Calculated properties

## C2 N3 Ti4 V1 (Immm, no. 71), dilute Cu solute
DFT-r2SCAN results
heat of solution of Cu: 2.90 eV
heat of solution of Cu at saturation: 2.90 eV
change of volume by one atom of Cu: 0.5 Å³
excess of the heat at saturation over that from the element: 0.00 eV

## ZrTi3N4 (zirconium titanium nitride) (Pm-3m, no. 221), dilute Cu solute
DFT-r2SCAN results
heat of solution of Cu: 1.21 eV
heat of solution of Cu at saturation: 1.21 eV
change of volume by one atom of Cu: 0.8 Å³
excess of the heat at saturation over that from the element: 0.00 eV